{"compound": "A15 V3Ge", "system": "on the lattice of V3Si", "method": "DFT (PBEsol)", "DOS within ~0.2 eV of E_F [states/eV per atom]": 1.491, "largest local spin magnetic moment μ_spin [Bohr magnetons]": 0.001}